{"compound": "yttrium vanadate", "space_group": "Cmcm, orthorhombic", "method": "PET-OMat-S (machine-learned potential)", "energy difference ΔE with respect to the I41/amd phase [meV per atom]": 67.95}
{"compound": "AuCu", "space_group": "R3̄m, rhombohedral", "method": "RPA@r²SCAN", "energy difference ΔE with respect to the I41/amd phase [meV per atom]": 67.86}